Simulation summary

Within r2SCAN meta-GGA, 4H-Cu (remark: without LO-TO splitting) is found to have a maximum zone-center phonon frequency (no LO-TO splitting) of 259 cm⁻¹.
Within AM05, RuPt (space group P4/mmm) (remark: without LO-TO splitting) is found to have a maximum zone-center phonon frequency (no LO-TO splitting) of 213 cm⁻¹.